Calculated properties

Crystal  Space group  System  Functional  Result  expt.
BaSrFe4O8  P-31m  gap: HSE06, wavelength: 589, thickness: 200  r2SCAN+U with independent particles and HSE06's gap  polarization-dependent absorption edge shift 0.02 eV; α at λ = 589 nm 0.00 per μm; photovoltaic efficiency limit for an absorber thickness of 200 nm 0.0 %; ε∞ (IPA) 3.82; Abbe number 22.0  -
mcbirneyite (copper(II) orthovanadate)  -  -  r2SCAN+U with independent particles and r2SCAN+U's gap  polarization-dependent absorption edge shift 0.41 eV; ε∞ (IPA) 5.49; α at λ = 589 nm 2.62 per μm; photovoltaic efficiency limit for an absorber thickness of 50 nm 11.2 %  -
tetraindium triselenide (In4Se3)  Pnnm, orthorhombic  gap: HSE06, wavelength: 589, thickness: 500  r2SCAN+rVV10 with independent particles and HSE06's gap  polarization-dependent absorption edge shift 0.76 eV; α at λ = 589 nm 21.80 per μm; photovoltaic efficiency limit for an absorber thickness of 500 nm 17.3 %; ε∞ (IPA) 12.51  -
β-NaFeO2-type lithium gallium sulfide  -  gap: G0W0, wavelength: 589, thickness: 500  r2SCAN with independent particles and G0W0's gap  polarization-dependent absorption edge shift 0.18 eV; α at λ = 589 nm 0.00 per μm; photovoltaic efficiency limit for an absorber thickness of 500 nm 0.0 %; ε∞ (IPA) 4.33; Abbe number 26.9  -
inverse spinel NiFe2O4  Imma  -  r2SCAN+U with independent particles and r2SCAN+U's gap  polarization-dependent absorption edge shift 0.07 eV; ε∞ (IPA) 5.61; α at λ = 589 nm 0.00 per μm; photovoltaic efficiency limit for an absorber thickness of 50 nm 5.1 %  NiFe2O4 (spinel, Fd-3m): electronic permittivity 7 (at 5000 nm, real part at about 5 um, above lattice modes, infrared optical constants)
inverse trirutile Cr2WO6  P42/mnm  -  r2SCAN+U with independent particles and r2SCAN+U's gap  polarization-dependent absorption edge shift 0.11 eV; ε∞ (IPA) 6.54; α at λ = 589 nm 0.44 per μm; photovoltaic efficiency limit for an absorber thickness of 30 nm 5.6 %  -
CaCuV2O7  P2/c  -  r2SCAN+U with independent particles and r2SCAN+U's gap  polarization-dependent absorption edge shift 0.12 eV; ε∞ (IPA) 4.55; α at λ = 589 nm 0.00 per μm; photovoltaic efficiency limit for an absorber thickness of 50 nm 4.7 %  -
Cu2CoSiO5  C2/m, monoclinic  -  r2SCAN+U with independent particles and r2SCAN+U's gap  polarization-dependent absorption edge shift 0.31 eV; ε∞ (IPA) 3.98; α at λ = 589 nm 1.64 per μm; photovoltaic efficiency limit for an absorber thickness of 30 nm 5.55 %  -
orthorhombic perovskite lanthanum scandate  -  gap: HSE06, wavelength: 589, thickness: 500  r2SCAN with independent particles and HSE06's gap  polarization-dependent absorption edge shift 0.21 eV; α at λ = 589 nm 0.00 per μm; photovoltaic efficiency limit for an absorber thickness of 500 nm 0.0 %; ε∞ (IPA) 4.17; Abbe number 42.2  -
KTl3Se2  C2/m  -  r2SCAN with independent particles and HSE06's gap  polarization-dependent absorption edge shift 0.19 eV; ε∞ (IPA) 8.35; photovoltaic efficiency limit for an absorber thickness of 500 nm 11.2 %; α at λ = 589 nm 11.22 per μm  -
wurtzite-kesterite Ag2ZnSiS4  -  gap: HSE06, wavelength: 589, thickness: 500  r2SCAN+rVV10 with independent particles and HSE06's gap  polarization-dependent absorption edge shift 0.11 eV; α at λ = 589 nm 0.00 per μm; photovoltaic efficiency limit for an absorber thickness of 500 nm 2.7 %; ε∞ (IPA) 5.66; Abbe number 16.3  -
Ba2Cr2Ti4O13  C2/m, monoclinic  -  r2SCAN+U with independent particles and r2SCAN+U's gap  polarization-dependent absorption edge shift 0.21 eV; ε∞ (IPA) 5.06; α at λ = 589 nm 0.00 per μm; photovoltaic efficiency limit for an absorber thickness of 50 nm 2.3 %  -
Y2W2O7  C2/m  -  r2SCAN+U with independent particles and r2SCAN+U's gap  polarization-dependent absorption edge shift 0.18 eV; ε∞ (IPA) 5.24; α at λ = 589 nm 7.24 per μm; photovoltaic efficiency limit for an absorber thickness of 30 nm 8.0 %  -
Al2SbP  I-42d, tetragonal  gap: own, wavelength: 589, thickness: 500  r2SCAN with independent particles and r2SCANh's gap  polarization-dependent absorption edge shift 0.03 eV; α at λ = 589 nm 0.00 per μm; photovoltaic efficiency limit for an absorber thickness of 500 nm 3.5 %; ε∞ (IPA) 8.60  -
manganese(II) titanate-I  -  gap: HSE06, wavelength: 589, thickness: 500  r2SCAN+U with independent particles and HSE06's gap  polarization-dependent absorption edge shift 0.00 eV; α at λ = 589 nm 0.00 per μm; photovoltaic efficiency limit for an absorber thickness of 500 nm 0.7 %; ε∞ (IPA) 5.05; Abbe number 15.1  -
Cu2MgGeTe3S  Cm, monoclinic  -  r2SCAN with independent particles and HSE06's gap  polarization-dependent absorption edge shift 0.08 eV; ε∞ (IPA) 9.69; photovoltaic efficiency limit for an absorber thickness of 30 nm 13.6 %; α at λ = 589 nm 26.44 per μm  -